Computed values

crystal & space group & method & E$_{f}$ [eV per atom] \\
\hline
SrIrB & Cmce, #64 & r²SCAN & -0.59 \\
Sr2PtSiC6 & P-6m2 & PBEsol & -0.39 \\